Simulation summary

compound	space group	method	result
tetragonal BiCuSeO	P4/nmm, no. 129	hybrid DFT (HSE06)	calculated Eg^dir 1.418 eV
In2AlGaS4	C2	hybrid DFT (HSE06)	calculated Eg^dir 2.137 eV
tetragonal KMgBN2	I-4m2, no. 119	hybrid DFT (HSE06)	calculated Eg^dir 2.442 eV
orthorhombic Sc2BiSbO8	Immm, no. 71	hybrid DFT (HSE06)	calculated Eg^dir 2.273 eV; hole effective mass mh* harmonically averaged over directions 1.628 m₀